Calculated properties

OH-terminated α-quartz SiO2(0001) with 9.7 geminal OH groups per nm², ordered monolayer of the aminosilane C15H35NSi (O-H* + R-SiMe2(NMe2) → O-SiMe2R* + HNMe2, R = undecyl), surface density 2.44 molecules per nm², 2 in each cell / optB88-vdW on rev-vdW-DF2 geometries (remark: this kind of calculation missed its lab check; such changes were mostly too negative) / work function change upon coating (vacuum level shift, no band bending): -0.66 eV
clean Ir(111), surface Ir atom (bonded to H and 9 Ir, and to Si of the adsorbate; 0.2 Å above the adsorbate-free surface's top heavy atom) beside reacted SiHCl3 (split into Cl2Si (on Ir), H (on Ir) and Cl (on Ir)), adsorbate coverage of 0.98 per nm² / r2SCAN+rVV10 (remark: other products may be lower) / Ir-H bond distance: 1.59 Å / shortest Ir–Ir bond: 2.67 Å / d_max(Ir–Ir): 2.87 Å / d(Ir–Si_ads): 2.32 Å
am-Ga2O3, Ga atom (bonded to 4 O; to 5 O without the defect; 2.91 Å from the defect) at interstitial H (charge -1; as H on metal; nearest metals Ga at 1.5 Å, Ga at 2.9 Å, Ga at 2.9 Å, Ga at 3.0 Å and Ga at 3.0 Å) / HSE06 on r2SCAN geometries (remark: such values missed their lab check; a learned potential made the glass; usually not the lowest form at this charge; includes a lasting rearrangement of the glass) / ⁷¹Ga quadrupolar coupling constant C_Q: -24.5 MHz
reaction CH2C(CH2)NCCHN* → CH2C(CH2)NC* + HCN* on Ni-terminated δ-Ni2Si(100) (axes b < a < c) / rev-vdW-DF2 (remark: not checked against measurements) / energy change of the surface reaction, each species adsorbed on its own: 0.23 eV
c-indium oxide, lithium dopant on an indium site, C2-symmetric defect with net charge -2 / HSE06 at r2SCAN's lattice / interatomic distance d_Li–O from the defect Li, averaged over 2 adjacent O atoms: 2.067 Å
elementary step Al(CH3)2* + * → Al(CH3)* + CH3* on Rh(111) / r2SCAN+rVV10//rev-vdW-DF2 (remark: this method puts whole depositions too far uphill; the slab's lower magnetic state isn't used) / energy change of the surface reaction, each species adsorbed on its own: -0.25 eV
amorphous Al2O3 surface with an OH density of 7.2 nm⁻², reaction pyrrole → NC4H4* + H* (by N-H scission), cell footprint 1.11 nm², gas pressure set to 10 Pa / transition-state theory on ωB97M-V//r2SCAN+rVV10 (remark: r2SCAN+rVV10 missed its lab check on sticking probabilities; includes a surface proton's move; one patch of a glass that a learned potential made; the slab has a lower form; with estimated vibrations) / log k (base 10, k in s⁻¹) for the surface reaction from the adsorbed state at 250 °C: -0.4
indium aluminum nitride (InAl7N8) [Cm, no. 8], interstitial sodium, chemically ordered alloy / DFT-HSE06 (remark: a lower state may be missing; this method missed its lab check) / max. stable charge state q: 1 e / lowest charge state that is stable: 0.00 e